Simulation summary

According to DD-PBE0 on HSE06 geometries, Si on Hf's site next to interstitial O in monoclinic HfO2 (space group P21/c) (charge -1, spin 1/2, about C1 symmetry, nucleus: Si with 4 O at 1.63 to 1.66 Å, part of the defect, 3.09 Å from the atom with the most spin) (remark: this charge is never the stable one; the isotropic part lacks core polarization) has a ²⁹Si isotropic hyperfine coupling constant of 6.16 MHz and an axial component b of the ²⁹Si hyperfine tensor (A∥ = a + 2b) of -2.34 MHz.

At the PBEsol on HSE06 geometries level, Ta_{i} in Si (charge 0, spin 1/2, about C3v symmetry, nucleus: Si with 4 Si at 2.36 Å, 5.93 Å from the atom with the most spin, mean of 3 alike) (remark: sensitive to the k-mesh) shows a Voronoi atomic spin population ρ of 0.007 electrons.

According to ωB97X-D3(BJ), gaseous Zn(SiMe3)⁺ (singlet, cation of: (trimethylsilyl)zinc) has a zero-point vibrational energy (ZPVE) of 3.049 eV.

According to optB88-vdW//r²SCAN+rVV10, the reaction Ru(tmm)(CO)3 → C7H5O3Ru* + H* (by C-H scission; Ru(tmm)(CO)3 = tricarbonyl(trimethylenemethane)ruthenium) at a full inhibitor layer of methanethiol (bound by MeSH → CH3S* + ½ H2; 6.3 per nm²) on pristine Ru(0001) (1.57 nm² cell) (remark: not checked against measurements; the inhibitors move aside, over an unknown barrier) has a reaction energy to the adsorbed products, relative to the separated reactants of 1.10 eV.

According to HSE06-D3(BJ)//r²SCAN+rVV10, the reaction O-H* + Ru(tmm)(CO)3 → O-Ru(CO)3(tmm·H)* (Ru(tmm)(CO)3 = tricarbonyl(trimethylenemethane)ruthenium) at a full inhibitor layer of (dimethylamino)trimethylsilane (bound by SiMe3(NMe2) + H* → SiC3H9* + C2H7N; 2.7 per nm²), less one molecule per cell, on amorphous MoO3 with 4.1 × 10¹⁴ OH/cm² (model of Mo native oxide) (1.46 nm² cell) (remark: not checked against measurements; a structure isn't fully relaxed; from a constrained structure, not a true saddle; one patch of a glass that a learned potential made) has an activation barrier from the adsorbed state of 0.84 eV.

According to PBEsol ΔSCF on HSE06 geometries, the mean line of the regular Ga atoms inside the In0.5Ga0.5As in a stack of Al2O3/In0.5Ga0.5As(110) (remark: one small model of the interface; the alloy is an ordered stand-in) has a ΔEB(Ga 2p) relative to GaCl3(g) (solid from E_VBM of In0.5Ga0.5As, gas from E_vac) of -9.06 eV.

According to r²SCAN-D4//ωB97X-D3(BJ), the reactant complex of the gas-phase abstraction CuI + SiH3 → Cu + SiH3I (doublet) (remark: not checked against measurements) has a relative enthalpy at 298 K (vs. separated reactants) of -144.1 kJ/mol.

According to r2SCAN, an O atom (neighbours Ga at 1.81 Å (which has 3 O), Ga at 1.94 Å (5 O), In at 2.11 Å (5 O); 4.58 Å from the defect) at an O vacancy holding one H (charge 0; as H on metal; the missing O was bonded to 1 In and 2 Zn; nearest metals Zn at 1.9 Å, In at 2.4 Å, Zn at 2.9 Å, Ga at 3.1 Å and Ga at 3.4 Å) in amorphous InGaZnO4 of low density (5.24 g/cm³) (remark: a learned potential made the glass; the structure isn't a minimum in HSE06; this form is never the stable one in HSE06) has an atomic s spin population ρs in the PAW sphere of 0.003 electrons and an atomic p spin population (PAW sphere) of 0.056 electrons.